Calculated properties

Br2 Hg1 O2 Sr2 in C2/m, neutral Hg vacancy defect, 28 atoms per supercell / r²SCAN+rVV10 / total spin moment m$_{s}$ of the cell: 2 μB / largest atomic spin magnetic moment: 0.873 μB
Ca1 F6 Mn1 in Fm$\bar{3}$m, Na dopant on a Ca site, 1 in every 4 substituted / DFT (PBEsol) / total spin moment m$_{s}$ of the cell: 11 μB / largest atomic spin magnetic moment: 2.669 μB
Al1 Ba2 Nb1 O6 in P4/mmm, neutral Nb vacancy defect, 40 atoms per supercell / DFT (r2SCAN) / total spin moment m$_{s}$ of the cell: 5 μB / largest atomic spin magnetic moment: 0.604 μB
Fe1 K2 Na1 O3 in Cmme, Br dopant on an O site (next to 1 Fe), 1 in every 12 substituted / mTASK / total spin moment m$_{s}$ of the cell: 1 μB / largest atomic spin magnetic moment: 4.046 μB